Simulation summary

Crystal  System  Method  Remark  Result
AlN (aluminium nitride)  aluminum-site potassium, total spin moment of 0 μB in the +2 charge state and 1 μB in the +1 charge state  DFT-r2SCAN  the spin is unsure; may be a broken-symmetry spin state  ΔQ (+2/+1) 1.08 amu^½ Å; largest shift in atomic position between the relaxed +2 and +1 charge states 0.09 Å
baddeleyite-type hafnium dioxide  lutetium–tin defect pair (Lu_Hf–Sn_Hf), charge +1, spin 1, about C1 symmetry, nucleus: Lu with 7 O at 2.19 to 2.38 Å, part of the defect, 2.23 Å from the atom with the most spin  DFT-HSE06  the isotropic part lacks core polarization  ¹⁷⁵Lu hyperfine eigenvalue with the smallest magnitude -0.57 MHz; principal ¹⁷⁵Lu hyperfine value (middle in size) -2.92 MHz; principal ¹⁷⁵Lu hyperfine value (largest in size) 19.1 MHz
homogeneous gas reaction MoO2Cl2 + GeH4 → Mo(GeH3O)(OH)Cl2 (addition route)  -  PW6B95-D3(BJ)//ωB97X-D3(BJ)  not checked against measurements  enthalpic barrier at 298 K from infinitely separated reactants along the singlet reaction path 156.6 kJ mol⁻¹
Ta(CH3)3Cl2(a) → Ta(CH3)3Cl(a) + Cl(a) on Si-terminated TaSi2(10-12) predosed to a coverage of 6.5 I atoms/nm²  surface cell area 1.53 nm²  harmonic transition-state theory on rev-vdW-DF2  this method missed its lab check on clean surfaces' barriers; the surface itself rearranges; an adsorbed state may be short-lived; the saddle has no imaginary mode on a rigid slab; the layer rearranges into a higher form than its reference, and a lower one may exist; the search may have missed a lower arrangement of the layer; the saddle is mainly another motion than the bond's breaking; may be too fast, as any rise to the separated fragments isn't counted  log10 of the forward rate coefficient in s⁻¹ at 200 °C -8.8; log10 of the forward rate coefficient in s⁻¹ at 300 °C -5.5; log10 of the forward rate coefficient in s⁻¹ at 400 °C -3.3
Ag at the Σ9 (114)[1-10] symmetric tilt grain boundary in fcc Rh  dopant on Rh site, 3.26 dopant atoms/nm²  r²SCAN + Landauer transport  this method missed its lab check on pure metals' clean boundaries; may not be converged  solute-induced increase in specific grain boundary resistance 0.161 fΩ m²; specific resistance (resistance × area) 0.570 fΩ m²; average reflection probability R 57.5 %; Landauer conductance per unit area 1.008 ×10¹⁵ S/m²
Zr(CH3NCH2)/D0_23-ZrAl3(110) (Al-terminated)  -  RPBE//rev-vdW-DF2  the same calculation in rev-vdW-DF2 missed its lab check  reaction energy to form it from solid zirconium and gaseous CH4, NH3 and H2 2.19 eV
hydroxylated bixbyite In2O3(111) surface with 3.4 bridging OH groups per nm²  N atom (in C8H24N4Ta; bonded to 2 C and Ta, and to In of the surface) of the adsorbed product of the step O-H* + Ta(NMe2)5 → O-Ta(NMe2)4* + HNMe2, surface coverage 0.56 nm⁻²  PBEsol ΔSCF on r²SCAN+rVV10 geometries  its lab check passed, but had no case like this; the product may have lower forms  binding energy E_b of the nitrogen 1s level with respect to the vacuum level of the surface without adsorbates (calibrated to one measured line) 402.41 eV
(0001) face of β-Si3N4 carrying 6.0 Si–H and 6.0 NH per nm²  etch step (*N)2(*NH)SiH + HF(g) + HF(g) → (*N)2(*NH)SiF + HF(g) + H2(g) (HF replacing H, with a second HF as the proton's relay), 1.50 nm² surface cell  transition-state theory on HSE06-D3(BJ)//r²SCAN+rVV10  r2SCAN+rVV10 missed its lab check on barriers  log base 10 of the per-second reaction rate constant of the adsorbed species at 25 °C -16.8; log base 10 of the per-second reaction rate constant of the adsorbed species at 250 °C -4.5; log base 10 of the per-second reaction rate constant of the adsorbed species at 600 °C 2.1